With r²SCAN+rVV10, we obtain for matlockite-type SrBrF (P4/nmm) a calculated E_g (direct) of 5.75 eV.
With r2SCAN meta-GGA, we obtain for orthorhombic Li2ZnS2 (Fdd2) a calculated E_g (direct) of 3.58 eV.